Sr₂Zn₂O₂TeS [P3m1, no. 156] | DFT (r2SCAN) | ordinary refractive index: 2.316 | refractive index n_c (E ∥ c): 2.057